Simulation summary

* orthorhombic ordered Hf₀.₃₇₅Zr₀.₅Ti₀.₁₂₅ (space group Pmm2): r2SCAN meta-GGA magnetic moment on the titanium atom 0.44 μB
* monoclinic K₂MgHfTe₄ (space group P2/m): r2SCAN+SOC VB spin splitting 0.00 meV, valence-band spin-splitting constant 0.00 eV Å, spin splitting of the conduction band 0.00 meV, spin-splitting parameter α of the conduction band 0.00 eV Å
* monoclinic YAcW₂N₆ (space group C2/c): r2SCAN meta-GGA electron effective mass in a direction tilted 24 degrees from the c axis 1.9 m0, me*[010] 3.3 m0, electron effective mass me* at 7° to [101] 3.5 m0
* monoclinic Hg₂Mo₂O₇ (space group P2/c): r2SCAN meta-GGA E_f -1.63 eV atom⁻¹
* Nb3Mn (space group Immm): r2SCAN meta-GGA elastic constant C11 185 GPa, elastic constant C12 88.3 GPa, elastic constant C13 77.6 GPa, elastic constant C22 214 GPa, elastic constant C23 102 GPa, elastic constant C33 205 GPa
* monoclinic K₂NaTlCl₆ (space group P2₁/c): r2SCAN+rVV10 shifted to the HSE06 gap E_onset (direct absorption, α = 1/μm) 3.76 eV, theoretical absorption onset relative to the band gap 0.13 eV, E_onset (direct absorption, α = 10/μm) 3.96 eV, direct optical absorption coefficient α at λ = 589 nm 0.00 per μm, ideal solar cell efficiency η (thickness L = 0.5 μm, direct absorption) 0.4 %
* orthorhombic RbAuNpSe₃ (space group Cmcm), 237Np Mössbauer parameters: r2SCAN+rVV10 Np isomer shift δ (vs. NpAl₂) 5 mm/s
* tetragonal Y₂Pt₃CuGe₄ (space group P4̄m2): r2SCAN meta-GGA (remark: metallic, and in good metals electrons carry most of the heat) ratio of bulk to shear moduli (K/G) 4.05, vl 4.21 km s⁻¹, transverse sound velocity 1.82 km s⁻¹, average speed of sound 2.05 km s⁻¹, Debye temperature 233 K, minimum lattice thermal conductivity 0.63 W/m·K
* monoclinic AlCl₅ (space group Cm): r2SCAN+rVV10 shifted to the HSE06 gap E_onset (direct absorption, α = 1/μm) 4.46 eV, theoretical absorption onset relative to the band gap 1.18 eV, E_onset (direct absorption, α = 10/μm) 5.46 eV, direct optical absorption coefficient α at λ = 589 nm 0.00 per μm, ideal solar cell efficiency η (thickness L = 0.5 μm, direct absorption) 0.2 %
* PuHCl5 (space group C2/c): r2SCAN+rVV10 electron effective mass me* at 18° to [101] 4.2 m0, electron effective mass me* at 3° to [101̄] 7.2 m0, me*[010] 14 m0
* Mg14AlSi (space group P-6m2): r2SCAN meta-GGA spectral width of the indefinite-permittivity range 0.00 eV, average interband contribution to Im(ε) in the 800–2500 nm range 82
* triclinic C₂₀H₁₄F₄N₄O₂ (space group P1̄): r2SCAN+rVV10 energy spacing of the two uppermost valence bands 0.01 eV